Formula & Symmetry & Functional & Absorption of a small sphere in water (400 to 700 nm) [μm²/μm³] & Absorption of a small sphere in water (700 to 1350 nm) [μm²/μm³] \\
\hline
Al12 Ga6 Zn1 & R$\bar{3}$ & r2SCAN & 3.4 & 1.0 \\